First-principles data

Task: estimate the MACE-MPA-0 (machine-learned potential) result for LiAgB2Si2 (P-3m1) (at 1.5 GPa).
Answer: mean atomic volume 13.1 Å³/atom

Task: estimate the LDA result for orthorhombic Sr2Si (Pnma) (-1.5% biaxial strain in the (010) plane).
Answer: computed lowest direct bandgap 0.220 eV

Task: estimate the HSE06@PBE result for In₂AlN₃ (P3̄m1) (+2.4% uniaxial deformation along [112̄0]).
Answer: computed lowest direct bandgap 1.777 eV

Task: estimate the rSCAN result for BaCaTi₂O₆ (Fm3̄m).
Answer: m_e* 0.61 mₑ